With HSE06 on r2SCAN geometries, we obtain for an O atom (bonded to 2 Ga and 2 Zn at 1.89 to 2.09 Å) in amorphous Ga-Zn mixed oxide with a molar Ga-to-Zn ratio of 1:1 (defect-free quenched configuration #4) (remark: such values missed their lab check; a learned potential made the glass) an oxygen-17 quadrupolar coupling C_Q of -2.67 MHz.

With HSE06 on r2SCAN geometries, we obtain for an O atom (bonded to 2 In and 1 Ga; 2.91 Å from the defect) at interstitial H (charge +1; as a hydroxyl; nearest metals Ga at 2.5 Å, In at 2.6 Å, Ga at 2.6 Å, In at 2.7 Å and In at 2.9 Å) in amorphous In-Ga mixed oxide with a molar In-to-Ga ratio of 1:2 (remark: such values missed their lab check; a learned potential made the glass) an oxygen-17 quadrupolar coupling C_Q of 4.69 MHz.

Calculations on an O atom (bonded to 2 In and 2 Zn; 3.48 Å from the defect) at interstitial H (charge -1; as a hydroxyl; nearest metals Zn at 2.4 Å, Zn at 2.5 Å, Ga at 2.5 Å, In at 2.8 Å and Ga at 3.0 Å) in amorphous 2:1:3 indium-gallium-zinc oxide with LAK on r2SCAN geometries (remark: such values missed their lab check; a learned potential made the glass; metals trap two of the electrons, and in HSE06 such forms are almost never as stable as charge +1; includes a lasting rearrangement of the glass) yield an oxygen-17 quadrupolar coupling C_Q of -3.63 MHz.

Calculations on an O atom (bonded to 2 In and 1 Zn; 3.98 Å from the defect) at an O vacancy with one H 3.1 Å away (charge -1; as H on metal; the missing O was bonded to 3 In; the metals nearest to the vacant site are In at 1.5 Å, In at 2.1 Å, In at 2.4 Å, Zn at 2.4 Å and In at 3.6 Å) in amorphous In-Zn mixed oxide with a molar In-to-Zn ratio of 2:1 with HSE06 on r2SCAN geometries (remark: such values missed their lab check; a learned potential made the glass; it may ionize in a larger cell; metals trap two of the electrons, and in HSE06 such forms are almost never as stable as charge +1; includes a lasting rearrangement of the glass) yield an oxygen-17 quadrupolar coupling C_Q of -3.94 MHz.

With LAK on r2SCAN geometries, we obtain for an O atom (bonded to 3 Ga; 3.70 Å from the defect) at an O vacancy (charge 0; the missing O was bonded to 3 Ga; nearest metals Ga at 1.2 Å, Ga at 1.7 Å, Ga at 2.6 Å, Ga at 3.1 Å and Ga at 3.1 Å) in amorphous Ga-Zn mixed oxide with a molar Ga-to-Zn ratio of 5:1 (remark: such values missed their lab check; a learned potential made the glass; includes a lasting rearrangement of the glass) an oxygen-17 quadrupolar coupling C_Q of 4.16 MHz.

With HSE06 on r2SCAN geometries, we obtain for an O atom (bonded to 1 In, 1 Ga and 2 Zn; 2.84 Å from the defect) at an O vacancy with one H 2.6 Å away (charge -1; as H on metal; the missing O was bonded to 2 In and 1 Zn; the metals nearest to the vacant site are In at 1.5 Å, In at 1.9 Å, Zn at 3.3 Å, Zn at 3.4 Å and Zn at 3.5 Å) in amorphous InGaZnO4 of low density (5.53 g/cm³) (remark: such values missed their lab check; a learned potential made the glass; the structure isn't a minimum in HSE06; metals trap two of the electrons, and in HSE06 such forms are almost never as stable as charge +1; the sign means little, as η is near 1) an oxygen-17 quadrupolar coupling C_Q of -2.32 MHz.

With r2SCAN meta-GGA, we obtain for an O atom (bonded to 1 Ga and 3 Zn; 3.15 Å from the defect) at interstitial H (charge -1; as H on metal; nearest metals Zn at 1.6 Å, Zn at 2.0 Å, Zn at 2.4 Å, Ga at 2.5 Å and Ga at 2.9 Å) in amorphous Ga-Zn mixed oxide with a molar Ga-to-Zn ratio of 1:2 (remark: such values missed their lab check; a learned potential made the glass; usually not the lowest form at this charge; includes a lasting rearrangement of the glass) an oxygen-17 quadrupolar coupling C_Q of 2.50 MHz and an asymmetry parameter η of the electric field gradient tensor of 0.70.

With LAK on r2SCAN geometries, we obtain for an O atom (bonded to 2 In and 1 Ga; 3.34 Å from the defect) (the higher in coupling of 2 such) at an O vacancy with one H 3.4 Å away (charge -1; as H on metal; the missing O was bonded to 3 In and 1 Ga; the metals nearest to the vacant site are In at 1.5 Å, In at 2.0 Å, Ga at 2.2 Å, In at 3.3 Å and Ga at 3.6 Å) in amorphous In-Ga oxide (In:Ga = 1:1) (remark: such values missed their lab check; a learned potential made the glass; metals trap two of the electrons, and in HSE06 such forms are almost never as stable as charge +1) an oxygen-17 quadrupolar coupling C_Q of 4.93 MHz.

With LAK on r2SCAN geometries, we obtain for an O atom (of a hydroxyl; neighbours Ga at 1.92 Å (which has 4 O), Zn at 2.05 Å (3 O), Zn at 2.28 Å (5 O); H at 1.008 Å; 1.01 Å from the defect) at interstitial H (charge -1; as a hydroxyl; nearest metals Ga at 2.3 Å, Zn at 2.4 Å, Ga at 2.5 Å, Ga at 2.5 Å and Zn at 2.7 Å) in amorphous Ga-Zn mixed oxide with a molar Ga-to-Zn ratio of 2:1 (remark: such values missed their lab check; a learned potential made the glass; metals trap two of the electrons; includes a lasting rearrangement of the glass; the sign means little, as η is near 1) an oxygen-17 quadrupolar coupling C_Q of -3.83 MHz and an asymmetry parameter η of the electric field gradient tensor of 0.91.

Calculations on an O atom (bonded to 3 In at 2.11 to 2.17 Å) in amorphous 10:1:1 indium-gallium-zinc oxide (defect-free quenched configuration #7) with HSE06 on r2SCAN geometries (remark: such values missed their lab check; a learned potential made the glass; the sign means little, as η is near 1) yield an oxygen-17 quadrupolar coupling C_Q of 2.11 MHz.

Calculations on an O atom (bonded to 1 In, 1 Ga and 1 Zn; 3.30 Å from the defect) at an O vacancy (charge 0; the missing O was bonded to 1 In and 2 Ga; nearest metals Ga at 1.8 Å, In at 1.8 Å, Ga at 2.6 Å, Ga at 3.3 Å and Ga at 3.3 Å) in amorphous 1:4:1 indium-gallium-zinc oxide with LAK on r2SCAN geometries (remark: such values missed their lab check; a learned potential made the glass) yield an oxygen-17 quadrupolar coupling C_Q of 4.83 MHz.

Calculations on an O atom (neighbours Zn at 1.89 Å (which has 4 O), Ga at 1.95 Å (5 O), In at 2.14 Å (5 O); 2.35 Å from the defect) at interstitial H (charge -1; as H on metal; nearest metals Zn at 1.6 Å, In at 2.0 Å, Zn at 2.4 Å, Zn at 2.6 Å and Zn at 3.2 Å) in amorphous 5:1:6 indium-gallium-zinc oxide with LAK on r2SCAN geometries (remark: such values missed their lab check; a learned potential made the glass; usually not the lowest form at this charge; includes a lasting rearrangement of the glass) yield an oxygen-17 quadrupolar coupling C_Q of 3.77 MHz and an asymmetry parameter η of the electric field gradient tensor of 0.64.

Calculations on an O atom (bonded to 2 Ga and 1 Zn; to 2 Ga and 2 Zn without the defect; 2.67 Å from the defect) at an O vacancy holding two H (charge 0; as two H on metals; the missing O was bonded to 2 Ga and 1 Zn; nearest metals Ga at 1.7 Å, Zn at 2.6 Å, Ga at 2.6 Å, Ga at 3.1 Å and Ga at 3.1 Å) in amorphous 1:2:1 indium-gallium-zinc oxide with LAK on r2SCAN geometries (remark: such values missed their lab check; a learned potential made the glass; includes a lasting rearrangement of the glass) yield an oxygen-17 quadrupolar coupling C_Q of -3.96 MHz.

With HSE06 on r2SCAN geometries, we obtain for an O atom (bonded to 1 In and 2 Ga; 3.04 Å from the defect) at interstitial H (charge +1; as a hydroxyl; nearest metals Ga at 2.5 Å, Ga at 2.6 Å, In at 2.8 Å, Ga at 2.8 Å and In at 2.9 Å) in amorphous In-Ga mixed oxide with a molar In-to-Ga ratio of 1:5 (remark: such values missed their lab check; a learned potential made the glass) an oxygen-17 quadrupolar coupling C_Q of 4.58 MHz.

Calculations on an O atom (bonded to 4 In; 3.51 Å from the defect) at an O vacancy (charge 0; the missing O was bonded to 2 In and 2 Ga; nearest metals Ga at 1.5 Å, Ga at 1.7 Å, In at 2.5 Å, In at 2.7 Å and In at 3.6 Å) in amorphous In-Ga oxide (In:Ga = 3:1) with HSE06 on r2SCAN geometries (remark: such values missed their lab check; a learned potential made the glass) yield an oxygen-17 quadrupolar coupling C_Q of -1.67 MHz.

Calculations on an O atom (bonded to 3 In at 2.08 to 2.10 Å) in amorphous 5:1:3 indium-gallium-zinc oxide (defect-free quenched configuration #6) with HSE06 on r2SCAN geometries (remark: such values missed their lab check; a learned potential made the glass) yield an oxygen-17 quadrupolar coupling C_Q of 4.44 MHz.

Calculations on an O atom (bonded to 3 Ga; 2.88 Å from the defect) (the higher in coupling of 2 such) at an O vacancy holding one H (charge -1; as H on metal; the missing O was bonded to 3 Ga; nearest metals Ga at 1.6 Å, Ga at 1.9 Å, Ga at 2.1 Å, Ga at 3.2 Å and Ga at 3.4 Å) in amorphous Ga2O3 with LAK on r2SCAN geometries (remark: such values missed their lab check; a learned potential made the glass; metals trap two of the electrons) yield an oxygen-17 quadrupolar coupling C_Q of 5.45 MHz.

With HSE06 on r2SCAN geometries, we obtain for an O atom (bonded to 1 In and 2 Ga; 3.01 Å from the defect) at an O vacancy (charge +2; the missing O was bonded to 1 In, 1 Ga and 1 Zn; nearest metals Zn at 2.3 Å, In at 2.4 Å, Ga at 2.6 Å, In at 3.0 Å and In at 3.2 Å) in amorphous 2:3:1 indium-gallium-zinc oxide (remark: such values missed their lab check; a learned potential made the glass; includes a lasting rearrangement of the glass) an oxygen-17 quadrupolar coupling C_Q of 5.27 MHz.

Calculations on an O atom (bonded to 2 In, 1 Ga and 1 Zn; 3.73 Å from the defect) at an O vacancy (charge 0; the missing O was bonded to 3 In and 1 Ga; nearest metals In at 1.9 Å, In at 2.1 Å, In at 2.3 Å, Ga at 2.9 Å and Zn at 3.3 Å) in amorphous 3:1:2 indium-gallium-zinc oxide with r2SCAN meta-GGA (remark: such values missed their lab check; a learned potential made the glass; the sign means little, as η is near 1) yield an oxygen-17 quadrupolar coupling C_Q of -0.94 MHz and an asymmetry parameter η of the electric field gradient tensor of 0.95.

With r2SCAN meta-GGA, we obtain for an O atom (bonded to 1 Ga and 3 Zn; 3.11 Å from the defect) at an O vacancy (charge +2; the missing O was bonded to 1 Ga and 3 Zn; nearest metals Zn at 2.3 Å, Zn at 2.4 Å, Zn at 2.5 Å, Ga at 3.1 Å and Zn at 3.4 Å) in amorphous Ga-Zn oxide (Ga:Zn = 1:5) (remark: such values missed their lab check; a learned potential made the glass; includes a lasting rearrangement of the glass) an oxygen-17 quadrupolar coupling C_Q of 2.26 MHz and an asymmetry parameter η of the electric field gradient tensor of 0.36.

Calculations on an O atom (bonded to 1 In and 2 Zn; 2.90 Å from the defect) at an O vacancy (charge +2; the missing O was bonded to 4 In; nearest metals In at 1.7 Å, In at 2.5 Å, In at 2.7 Å, In at 2.7 Å and Zn at 3.5 Å) in amorphous In-Zn mixed oxide with a molar In-to-Zn ratio of 1:1 with LAK on r2SCAN geometries (remark: such values missed their lab check; a learned potential made the glass; the structure isn't a minimum in HSE06) yield an oxygen-17 quadrupolar coupling C_Q of 4.41 MHz.

Calculations on an O atom (bonded to 3 In and 1 Ga; 3.29 Å from the defect) at interstitial H (charge +1; as a hydroxyl; nearest metals Ga at 2.6 Å, In at 2.6 Å, In at 2.8 Å, In at 3.0 Å and In at 3.3 Å) in amorphous 4:1:1 indium-gallium-zinc oxide with r2SCAN meta-GGA (remark: such values missed their lab check; a learned potential made the glass; the structure isn't a minimum in HSE06; includes a lasting rearrangement of the glass) yield an oxygen-17 quadrupolar coupling C_Q of -2.48 MHz and an asymmetry parameter η of the electric field gradient tensor of 0.53.

With HSE06 on r2SCAN geometries, we obtain for an O atom (bonded to 3 In and 1 Ga at 2.07 to 2.30 Å) in amorphous In-Ga mixed oxide with a molar In-to-Ga ratio of 2:1 (defect-free quenched configuration #5) (remark: such values missed their lab check; a learned potential made the glass) an oxygen-17 quadrupolar coupling C_Q of 2.93 MHz.

Calculations on an O atom (neighbours In at 2.11 Å (which has 5 O), In at 2.11 Å (5 O), In at 2.12 Å (5 O); 2.59 Å from the defect) at an O vacancy (charge +2; the missing O was bonded to 4 In; nearest metals In at 2.3 Å, In at 2.5 Å, In at 2.6 Å, Zn at 3.2 Å and In at 3.4 Å) in amorphous 4:2:3 indium-gallium-zinc oxide with LAK on r2SCAN geometries (remark: such values missed their lab check; a learned potential made the glass) yield an oxygen-17 quadrupolar coupling C_Q of 5.28 MHz and an asymmetry parameter η of the electric field gradient tensor of 0.37.